First-principles data

a CuSe2/β-Ga2O3(001) stack was studied in r2SCAN, where its interfacial energy γ equals 1.37 J/m². C6N4S2Cl2 (P21/c) was studied in r2SCAN+rVV10 shifted to the HSE06 gap, where its α at 589 nm (direct transitions only) equals 23 per μm. Within r2SCAN, the 197Au Mössbauer spectrum of Pt3Ag2Au (P-3m1) is found to have an electric quadrupole splitting at the gold nucleus of -0.23 mm/s, a Vzz at the Au nucleus of -2.20 ×10²¹ V/m² and a (Vxx − Vyy)/Vzz at the Au site of 0.00. Within r2SCAN, the 197Au Mössbauer spectrum of Ga4Zn3AuBa2 (P-4m2) is found to have an electric quadrupole splitting at the gold nucleus of 0.54 mm/s, a Vzz at the Au nucleus of 5.13 ×10²¹ V/m² and a (Vxx − Vyy)/Vzz at the Au site of 0.00. RhPt2Si (Fmmm) was studied in r2SCAN, where its (Vxx − Vyy)/Vzz at the Rh site equals 0.05. a ZrIr2/AlGaN2(10-10) stack was studied in r2SCAN with HSE06 band edges (remark: this method failed its lab check), where its Schottky barrier height for electrons equals 1.99 eV and its Schottky barrier height for holes equals 2.20 eV. a trigonal GeO2(10-11)/trigonal SiO2(01-11) junction was studied in r2SCAN+rVV10, where its interfacial work of separation equals 2.20 J/m² and its potential step due to the interface dipole equals 0.19 eV. Zr4Co4Ge7 (I4/mmm) was studied in r2SCAN, where its elastic stiffness C33 equals 289 GPa. Within r2SCAN, the 197Au Mössbauer spectrum of AuPdF4 (C2/c) is found to have an electric quadrupole splitting at the gold nucleus of 1.79 mm/s, a Vzz at the Au nucleus of 16.6 ×10²¹ V/m² and a (Vxx − Vyy)/Vzz at the Au site of 0.35. CaGe2 (P-3m1) was studied in HSE06 + spin-orbit coupling, where its undoped Seebeck coefficient at 300 K in the density-of-states scattering model equals 17 μV K⁻¹. GdNa3F7 (P1) was studied in r2SCAN, where its magnetic moment equals 0.55 Bohr magnetons per atom. Mn3Al9Ge (P63/mmc) was studied in r2SCAN + spin-orbit coupling, where its orbital magnetic moment of manganese with spins along c equals 0.017 μB and its orbital moment per Mn atom (M ∥ a) equals 0.021 μB. a Nb3Ga2/InAlP2(001) stack was studied in r2SCAN with HSE06 band edges (remark: this method failed its lab check), where its Schottky barrier height for electrons equals 1.10 eV. Hole carriers in Mo2PbTl2O8 (R-3m) was studied in HSE06 + spin-orbit coupling, where its Seebeck coefficient at 600 K and a carrier concentration of 1e+18 cm⁻³ equals 771 μV K⁻¹, its Seebeck coefficient at 600 K and a carrier concentration of 1e+19 cm⁻³ equals 573 μV K⁻¹, its Seebeck coefficient at 600 K and a carrier concentration of 1e+20 cm⁻³ equals 374 μV K⁻¹ and its Seebeck coefficient at 600 K and a carrier concentration of 1e+21 cm⁻³ equals 176 μV K⁻¹. The 197Au Mössbauer spectrum of Zn6AuAg3 (P21/m) was studied in r2SCAN, where its electric quadrupole splitting at the gold nucleus equals -0.18 mm/s. Au3MgBa2As4 (P-4m2) was studied in r2SCAN, where its size of the Mg NMR quadrupolar coupling CQ equals 0.194 MHz and its frequency of the uppermost Mg NQR line equals 0.058 MHz.